Calculated properties

| crystal | symmetry | method | net moment with spins free to turn [μB per formula unit] |
|---|---|---|---|
| hexagonal Fe3GaO9Rh2 | P6_3/mcm | r2SCAN+U, by a search for non-collinear orders | 0.00 |
| rhombohedral Cu3GeMgO12Tc3 | R3 | r2SCAN+U, by a search for non-collinear orders | 1.14 |
| hexagonal Mn3Pd | P6_3/mmc | LDA, by a search for non-collinear orders | 0.00 |
| tetragonal BaFe6K2O11 | P4bm | r2SCAN+U, by a search for non-collinear orders | 0.00 |
| orthorhombic CaCu2MnO12Tc4 | Immm | r2SCAN+U+rVV10, by a search for non-collinear orders | 2.48 |
| MnScInAlO6 | P3m1 | r2SCAN, by a search for non-collinear orders | 0.00 |
| cubic F3Mn2N | F-43m | r2SCAN+U+rVV10, by a search for non-collinear orders | 8.00 |
| trigonal Fe2Mg2O5 | P-3m1 | r2SCAN, by a search for non-collinear orders | 0.00 |
| Mn3GaN | Pm-3m | r2SCAN, by a search for non-collinear orders | 0.00 |
| trigonal Mo4O14Tc | P3m1 | r2SCAN+U, by a search for non-collinear orders | 0.00 |
| monoclinic O12Os3TaTl4 | C2 | r2SCAN+rVV10, by a search for non-collinear orders | 0.00 |
| hexagonal CuFeO5Sc2 | P-6m2 | r2SCAN, by a search for non-collinear orders | 0.00 |